Simulation summary

According to PBEsol ΔSCF on r2SCAN+rVV10 geometries, a C atom (in a molecule with no bond to the surface; bonded to 2 H, N and C) of intact adsorbed BuNH2 on α-cristobalite SiO₂(101) slab terminated by 2.4 Me3SiO and 2.4 OH groups per nm² of surface (at a coverage of 0.61/nm²) (remark: its lab check passed, but had no case like this; one of several forms of this termination) has a C 1s binding energy (referenced to the vacuum level of the adsorbate-free surface, calibrated to one measured line) of 290.51 eV.
At the PBEsol ΔSCF on r2SCAN+rVV10 geometries level, a C atom (in C7H11HfN; bonded to H, 2 C and Hf; one of 5 alike) of the adsorbed product of the step O-H* + O-Hf(C5H5)(NMe2)2* → (O)2Hf(C5H5)(NMe2)* + HNMe2 (earlier: HfCp(NMe2)3 binds at O-H and loses NMe2 as HNMe2) on amorphous HfO₂ with 6.7 OH groups/nm² (at a coverage of 0.84/nm²) (remark: its lab check passed, but had no case like this; one small patch, and a learned potential made the glass; the product may have lower forms) shows a C 1s binding energy (referenced to the vacuum level of the adsorbate-free surface, calibrated to one measured line) of 289.20 eV.